Simulation summary

hexagonal La2O3 (P-3m1), Si on La's site next to Y on La's site, charge 0, spin 1/2, about Cs symmetry, nucleus: La with 7 O at 2.39 to 2.88 Å, 3.69 Å from the atom with the most spin, mean of 2 alike; HSE06 (remark: this charge is never the stable one; the isotropic part lacks core polarization); principal ¹³⁹La hyperfine value (smallest in size): 17.2 MHz; principal ¹³⁹La hyperfine value (middle in size): 18.3 MHz; principal ¹³⁹La hyperfine value (largest in size): 46.6 MHz